Calculated properties

V_O near the interface of orthorhombic HfO$_2$ with its (100) face on amorphous SiO$_2$, 1.9 Å deep in the a-SiO$_2$ layer measured from interface 1, bonded to 2 Si by HISS (remark: one site in one model; shallow levels aren't counted; the defect moves or rebonds away from this site) -> stable charge with the Fermi level at the VBM of orthorhombic HfO2 2 e, stable charge with the Fermi level at the CBM of orthorhombic HfO2 0.00 e